Li2AgCl3 (Immm) / PBEsol / formation energy from the elements -1.4 eV atom⁻¹
TaMo (Cmmm), biaxially strained by +2.25% in the (100) plane, cell otherwise fixed / PBE / lowest zone-center optical phonon frequency (negative if imaginary) 158.2 cm-1
Pb4Ga (I4/mmm) / PET-MAD-S 1.6 (machine-learned potential) / elastic stiffness coefficient c44 9.53 GPa
δ-TaN (Fm-3m) / HSE06 / calculated electronic band gap 0.0 eV [measured: band gap 0 eV (NaCl type, a metal, no gap)]
Sn₂TiS₃Se₃ (P3m1) / MACE-MPA-0+D3(BJ) (machine-learned potential) (remark: without LO-TO splitting) / ω_max(Γ) 337 cm-1
α-WO₃ (P4/ncc) / WC / calculated electronic band gap 1.0 eV [measured: WO3 (P21/c): band gap 2.6 eV (n-type)]
RbLi₂Sb (Fm-3m) / SCAN / hole effective mass (harmonic mean over directions) 0.258 m0
defect chalcopyrite CdGa2S4 (I-4), +3% uniaxial strain along [100], other dimensions held / PET-MAD-S 1.6 (machine-learned potential) / energy relative to the unstrained structure 3.867 meV per atom / uniaxial stress (+ tensile, − compressive) 1.816 GPa
Zn₄Se₃Te (P3m1) / PBEsol / volume per atom 24 Å³ per atom
Ba₁₀InAl₁₀Bi (Pmm2) / PBEsol / formation energy from the elements -0.4 eV atom⁻¹
pyrochlore La₂Zr₂O₇ / PBEsol (remark: doubtful) / hole effective mass (harmonic mean over directions) 0.805 m0
Zr3V2N5 (R-3m), at 15 GPa / MS2 / density of states within about 0.2 eV of the Fermi energy 0.460 states/eV per atom